Task: estimate the r²SCAN result for a mercury dopant on a gold site (Hg_Au) in Bi3AuCa4 (P4/mmm) (1 in 4).
Answer: substitution energy 0.41 eV

Q: What does vdW-DF2 give for an indium dopant on a silicon site (In_Si) (site 2 of 3) in Ir3TiLa2Si4 (C222) (1 in 12)?
A: The substitution energy is 1.25 eV.

Q: What does r²SCAN give for an aluminum dopant on a magnesium site (Al_Mg) (site 3 of 3) in Cd3Mg3S5Se (Pm) (1 in 6)?
A: The substitution energy is 2.38 eV.

Task: estimate the PET-OMat-S (machine-learned potential) result for an iron dopant on a platinum site (Fe_Pt) in In5PtCa (P4/mmm) (1 in 4).
Answer: substitution energy 1.98 eV

Q: What does MACE-MPA-0 (machine-learned potential) give for an arsenic dopant on a sulfur site (As_S) (3-fold site) in stibnite (Sb2S3) (1 in 24) (remark: doubtful: it includes the strain energy of another functional's geometry)?
A: The substitution energy is 0.99 eV.

Q: What does r2SCAN+rVV10 give for I substituting for Te (12-fold site) in Pd20Te7 (R-3) (1 in 14)?
A: The substitution energy is 1.15 eV.

Task: estimate the HSE06 result for a palladium dopant on a silver site (Pd_Ag) (site 2 of 2) in AgPtO2 (P2/m) (1 in 6).
Answer: substitution energy 0.34 eV

Task: estimate the AM05 result for a zinc dopant on a magnesium site (Zn_Mg) in Al3Pt4MgCa2 (P-4m2) (1 in 4) (remark: doubtful: it includes the strain energy of another functional's geometry).
Answer: substitution energy 0.05 eV